According to PBEsol on r2SCAN geometries, Li diffusion by exchange with a vacancy in RuTi in Pm-3m (replacing ruthenium, with a ruthenium-site vacancy as its partner) (remark: not checked against measurements) has an Eb(solute–vacancy), with Eb > 0 for attraction of 0.04 eV.
At the r2SCAN molecular dynamics level, the recoil ejection of F from the surface of rearranged form of fluorinated rutile TiO2(110), with terminal F and bridging F (topmost F, bonded to 1 surface Ti atom, initial velocity along the outward normal, 1.15 nm² supercell, T = 0 K) (remark: not checked against measurements; from the kinematics of one elastic head-on hit from behind, so not a sputtering threshold) shows a lowest helium ion kinetic energy that can impart the threshold recoil of 11.1 eV, a lowest neon ion kinetic energy that can impart the threshold recoil of 6.38 eV, a lowest argon ion kinetic energy that can impart the threshold recoil of 7.30 eV, a lowest krypton ion kinetic energy that can impart the threshold recoil of 10.6 eV, a lowest xenon ion kinetic energy that can impart the threshold recoil of 14.4 eV and an electron energy Ee required to produce the threshold recoil in a head-on elastic collision of 52.5 keV.
According to hybrid DFT (HSE06), Ir on Ga's site in zinc-blende GaAs in F-43m (charge +1, spin 1/2, about C3v symmetry, nucleus: As with 1 Ir at 2.40 Å and 3 Ga at 2.48 Å, 2.4 Å from the atom with the most spin) (remark: sensitive to the k-mesh; rough, as it's sensitive to the k-mesh; the isotropic part lacks core polarization; in a test radical the isotropic part was over 25% off the all-electron value) has a ⁷⁵As isotropic hyperfine coupling constant a_iso of 184 MHz and a ⁷⁵As anisotropic hyperfine constant b (A∥ = a + 2b) of 49.2 MHz.
At the PBEsol ΔSCF on r2SCAN+rVV10 geometries level, an O atom (bonded to Mo, and to Ti of the surface) of intact adsorbed MoOCl4 on pristine TiN(100) (surface coverage 0.86 nm⁻²) (remark: not checked against measurements; partly dissociated, with a bond stretched by over 18%; may be in another magnetic state) shows an O 1s BE shift (after adding the work function of the surface without adsorbates, reference: O attached to Mo in MoOCl4 vapor) of -6.64 eV.
At the PBEsol ΔSCF on r2SCAN+rVV10 geometries level, a C atom (bonded to H and 2 C; C-C 1.41 Å; one of 4 alike) of intact adsorbed aniline on AlN(0001) with 0.75 F per top-layer Al atom (surface coverage 1.00 nm⁻²) (remark: its lab check passed, but had no case like this; the slab has an unscreened polarization field; the slab's own field lowers the top's lines by roughly 0.55 eV against the substrate's; a bond of the surface opens) shows a C 1s binding energy (referenced to the vacuum level of the adsorbate-free surface, calibrated to one measured line) of 291.24 eV.
At the RPBE on r2SCAN geometries level, Nb substituting for Ru in amorphous Ru37Ta37N26 (arithmetic mean over sites) (remark: not checked against measurements; a learned potential made the glass; only 1 site gave a value; sites were chosen for an easy hop of the host's atom) shows a solute–vacancy binding energy for an adjacent Ru vacancy (positive = attraction) of 0.00 eV.
According to DFT (r2SCAN), InSb (F-43m) with Be on 6.25% of the In sites (9.0×10²⁰ cm⁻³) (periodic array of neutral dopants, at the undoped r2SCAN+rVV10 lattice, no spin-orbit coupling) (remark: not checked against measurements) has a free-hole count per dopant of 1.
At the r2SCAN+rVV10 level, the reaction Ga-N-H* + Ti(NMe2)4 → Ga-N-Ti(NMe2)3* + HNMe2 (next cycle's ligand exchange; following N-H* + GaMe3 → N-GaMe2* + CH4 and then N-GaMe2* + NH3 → N-GaMe(NH2)* + CH4 and then N-GaMe(NH2)* + NH3 → N-Ga(NH2)2* + CH4; the grafted Ga is bonded to one N and one NH2 of the surface) on β-Si3N4(0001) surface with 6.0 NH2/nm² and 6.0 NH/nm² (1.50 nm² surface cell) shows a TS bond length of the new H-N bond of 1.35 Å, a TS bond length of the new Ti-N bond of 2.34 Å, a TS bond length of the scissile N-H bond of 1.25 Å, a TS bond length of the scissile Ti-N bond of 2.42 Å and a lower bound on the imaginary barrier frequency ω‡ of 1041 cm^-1.
At the RPBE on rescaled rev-vdW-DF2 geometries level, F incorporated interstitially just under the mixed Co–Si termination of CoSi(100) (1.3 × 10¹⁴ F atoms/cm², most stable position down to a depth of 2.15 Å) (remark: the same calculation in rev-vdW-DF2 missed its lab check on pure metals; the clean slab may be magnetic) shows an energy change on inserting one F atom into the solid from gaseous HF with evolution of ½ H2 gas (negative if energy is released) of 4.29 eV.
According to r2SCAN+rVV10, the reaction Si-H + HCl → Si-Cl + H2 of one molecule with one Si-H bond in Si-rich hydrogenated amorphous silicon nitride (a-SiN:H, 13 at.% H, Si52N56H16 supercell) (at one 1.5 Å bond picked for a low transition state and for a low product, with the attacked Si bonded to 1 H, 2 N and 1 Si, and the leaving H to 1 Si, in the product) (remark: the glass is a bond-switching model) has a net Bader charge of the silicon atom under attack of 2.13 e and a q_Bader(Cl of the molecule) of -0.78 e.
At the hybrid DFT (HSE06) level, an N vacancy with added H near the Al2O3/GaN(0001) interface (in the GaN, 1.5 Å away from interface 1 with Al2O3, gallium face (0001)) (remark: one site in one model; shallow levels aren't counted; the passivant doesn't stay bonded at the defect; includes a wider rearrangement of the stack; its depth differs with its charge) shows a preferred charge state in the p-type limit (Fermi level at the GaN VBM) of 4 e and a q(EF = E_CBM), GaN of 0.00 e.
At the TASK level, an S vacancy with added Cl near the interface of amorphous HfO2 on monolayer WS2 (1.5 Å into the monolayer WS2 from interface 1) (remark: one site in one model; shallow levels aren't counted; includes a wider rearrangement of the stack; its depth differs with its charge) shows a stable charge q (EF at the ML WS2 VBM) of 1 e and a most stable charge state for EF at the CBM of single-layer WS2 of -2 e.
According to PBEsol ΔSCF on r2SCAN+rVV10 geometries, an N atom (bonded to 2 C and Mo, and to Hf of the surface; one of 2 alike) of intact adsorbed Mo(NtBu)2(NMe2)2 on hydroxylated monoclinic HfO2(-111), with 2.3 terminal OH and 2.3 bridging OH per nm² (coverage 0.57 per nm²) (remark: its lab check passed, but had no case like this) has a N 1s binding energy (referenced to the vacuum level of the adsorbate-free surface, calibrated to one measured line) of 402.98 eV.
According to LAK on r2SCAN geometries, a Zn atom (bonded to 4 O at 1.94 to 2.16 Å) in a-InZnO (In:Zn = 2:1) (defect-free quenched configuration #7) (remark: such values missed their lab check; a learned potential made the glass) has a ⁶⁷Zn NMR quadrupolar coupling parameter C_Q of 25.0 MHz.
At the LAK on r2SCAN geometries level, an O atom (bonded to 1 In and 2 Zn at 1.85 to 2.06 Å) in amorphous 2:1:3 indium-gallium-zinc oxide (defect-free quenched configuration #6) (remark: such values missed their lab check; a learned potential made the glass) shows a NQCC C_Q for ¹⁷O of 4.66 MHz.
According to harmonic transition-state theory on optB88-vdW//rev-vdW-DF2, the elementary reaction MoO2Cl2(ads) + SiI3(ads) → MoO2Cl(ads) + SiClI3(ads) on Si-terminated hex-MoSi2(10-11) (remark: the same calculation in rev-vdW-DF2 missed its lab check on barriers; a lower path, on which other bonds change too, may exist) has a log10 of the backward rate constant in site⁻¹ s⁻¹ at 300 °C and unit coverages of 1.3.
According to r2SCAN+rVV10, the O(i) defect in rock salt PbS has a Q_Bader(O), q = 0 of -1.18 e and a Q_Bader(O), q = -2 of -1.23 e.
According to rev-vdW-DF2, a single Ga_ad on clean W2N(001) (β-Mo2N type, tetragonal) (remark: the same calculation in r2SCAN+rVV10 missed its lab check on barriers; the surface is metastable, as it has a lower form) has a minimum activation energy for surface diffusion by hopping of 0.898 eV.
At the r2SCAN ΔSCF on r2SCAN+rVV10 geometries level, an Al atom (bonded to O and 2 C, and to N of the surface) of intact adsorbed AlMe2(OiPr) on distorted cubic TaN(100) without adsorbates (surface coverage 0.65 nm⁻²) (remark: not checked against measurements; the thin slab distorts; the surface is metastable, as it has a lower form; the slab is probably too thin, so it may be 0.4 eV off) shows a core-level Al 2p3/2 binding-energy shift (relative to Al bonded to O and 2 C in gaseous AlMe2(OiPr), after adding the adsorbate-free surface's work function) of -2.06 eV, an initial-state part of the Al 2p3/2 shift (relative to Al bonded to O and 2 C in gaseous AlMe2(OiPr), after adding the adsorbate-free surface's work function) of 0.17 eV and a final-state (screening) part of the Al 2p3/2 shift (relative to Al bonded to O and 2 C in gaseous AlMe2(OiPr), after adding the adsorbate-free surface's work function) of -2.23 eV.
According to rev-vdW-DF2, F loss from TaF5* to give TaF4* and F* on the Si-terminated (10-12) facet of TaSi2 already carrying 15.7 Si adatoms per nm² (1.53 nm² surface supercell) (remark: this method puts whole depositions too far uphill; the surface itself rearranges; the layer rearranges into a lower form than its reference; an adsorbed state may be short-lived; the layer has a lower arrangement that the search missed; the layer is metastable) has a ΔE_rxn (species adsorbed separately) of -0.09 eV.
At the TASK on r2SCAN geometries level, the F-43m phase of BP with Be-for-B substitution at 3.12% of the B positions (doping level 1.3×10²¹ cm⁻³) (periodic dopants in the neutral charge state, lattice vectors of the r2SCAN-relaxed undoped host, spin-orbit effects omitted) (remark: the same calculation in HSE06 missed its lab check) shows an optical effective mass of holes m*_opt of 0.382 mₑ and an unscreened plasma energy ħω_p of 2.20 eV.
According to LAK on r2SCAN geometries, an H atom (of a hydroxyl; nearest O at 0.987 and 1.79 Å; its O has In at 2.21 Å (which has 5 O), In at 2.22 Å (4 O)) at interstitial H (charge -1; as a hydroxyl; nearest metals In at 2.5 Å, In at 2.6 Å, In at 2.8 Å, In at 3.0 Å and In at 3.3 Å) in a-InGaO (In:Ga = 3:1) (remark: such values missed their lab check, which had only other elements; a learned potential made the glass; it may ionize in a larger cell; metals trap two of the electrons, and in HSE06 such forms are almost never as stable as charge +1) has an electric quadrupole coupling constant C_Q of the ²H nucleus of 0.229 MHz and an asymmetry parameter η of the electric field gradient tensor of 0.06.
According to r2SCAN on HSE06 geometries, the (Zn(Sn)–Sb(Sn)) defect complex in rutile SnO2 (charge 0, spin 1/2, about Cs symmetry, nucleus: Sn with 6 O at 2.01 to 2.08 Å, 4.69 Å from the atom with the most spin) (remark: the isotropic part lacks core polarization) has a ¹¹⁹Sn isotropic hyperfine parameter of 25.8 MHz and an axial component b of the tin-119 hyperfine tensor (A∥ = A_iso + 2b) of 0.45 MHz.
At the r2SCAN + transition-state theory with a kT/h prefactor level, oxygen vacancy near the a-Hf0.5Zr0.5O2/a-SiO2 interface (0.8 Å into the amorphous SiO2 from interface 1, total charge +1, reaction: H in the O vacancy → the vacancy + H on a nearby anion) (remark: one path at one site in one model; not checked against measurements) shows a log10 of the forward rate constant (s⁻¹) from the ZPE-corrected barrier at 125 °C of -0.1, a log10 of the forward rate constant (s⁻¹) from the ZPE-corrected barrier at 400 °C of 5.5, a log10 of the backward rate constant in s⁻¹, including ZPE correction, at 125 °C of -7.0 and a log10 of the backward rate constant in s⁻¹, including ZPE correction, at 400 °C of 1.4.
At the RPBE-D3//r2SCAN+rVV10 level, HBr adsorbed on bare GaP(110) (coverage 0.80 per nm², reacted: split into Br (on Ga) and H (on P), 1 Br-H bond opened) (remark: the same calculation in r2SCAN+rVV10 missed its lab check; other products may be lower) shows a reactive chemisorption energy, gas-phase reference (negative = exothermic) of -1.54 eV.
According to rev-vdW-DF2, HCOOH* → HCO* + OH* on CH2CHCH2-precovered Mo(321) (2.7 CH2CHCH2/nm²) (1.11 nm² surface supercell) (remark: not checked against measurements) has a ΔE_rxn (species adsorbed separately) of -1.53 eV.
At the rev-vdW-DF2//r2SCAN+rVV10 level, the ligand transfer F* + Sn(acac)2 → acac* + SnF(acac), which hands acac to the added Zr atom (originally bonded to 6 F) on β-ZrF4(100) with one extra ZrF4 unit (surface unit cell of 1.54 nm²) (remark: not checked against measurements; the product has a lower form) shows a reaction energy from the separated reactants to the separated products of -0.15 eV.
According to detailed balance with unit sticking on rev-vdW-DF2, AlHI2 on the (001) face of Al/Cu-terminated η2-CuAl in the b < c < a setting (remark: this method missed its lab check on binding energies) has a log10 of the desorption rate constant in s⁻¹ at 200 °C of -6.2, a log10 of the desorption rate constant in s⁻¹ at 300 °C of -2.1 and a log10 of the desorption rate constant in s⁻¹ at 400 °C of 0.8.
At the RPBE//r2SCAN+rVV10 level, the reaction O-SiHCl2* + OH → O-SiHCl(OH)* + Cl (ligand's substitution by a radical; following O-H* + SiHCl3 → O-SiHCl2* + HCl; the grafted Si is bonded to one O of the surface) on low-cristobalite SiO2(101) with 4.9 single silanol groups per square nanometre (surface cell area 1.63 nm²) (remark: not checked against measurements) shows a reaction energy from separated reactants to separated products of -0.97 eV, a reaction energy to the adsorbed product state, referenced to the separated reactants, before desorption of -1.03 eV and an E_des (product) of 0.06 eV.
According to DFT (r2SCAN), an O atom (bonded to 2 In and 1 Ga; 3.16 Å from the defect) at an O vacancy holding one H (charge +1; as H on metal; the missing O was bonded to 3 In and 1 Ga; nearest metals In at 2.1 Å, In at 2.3 Å, In at 2.3 Å, Ga at 2.4 Å and Ga at 3.7 Å) in amorphous 3:2:1 indium-gallium-zinc oxide (remark: such values missed their lab check; a learned potential made the glass) has a NQCC C_Q for ¹⁷O of 5.03 MHz and an asymmetry parameter η of the electric field gradient tensor of 0.63.
At the rev-vdW-DF2 level, the band of the symmetric Pt-C stretch of CH3 bonded to Pt (one mode per cell) at the reacting site after the step Pt(MeCp)Me3 → C9H15Pt* + H* (Pt(MeCp)Me3 dissociates at a C-H bond of the ring's methyl) on bare Ru(0001) (1.0 nm² cell) (remark: the product may have lower forms) shows an average interatomic distance in the bonds that stretch of 2.050 Å.
At the LAK on r2SCAN geometries level, an In atom (bonded to 6 O; 2.46 Å from the defect) at an O vacancy holding two H (charge +2; as one H on metal and a hydroxyl; the missing O was bonded to 2 Ga; nearest metals Ga at 1.8 Å, Ga at 2.0 Å, Ga at 2.7 Å, In at 3.3 Å and In at 3.5 Å) in a-InGaO (In:Ga = 1:2) (remark: such values missed their lab check, which had only other elements; a learned potential made the glass) shows a C_Q(¹¹⁵In) of 183 MHz.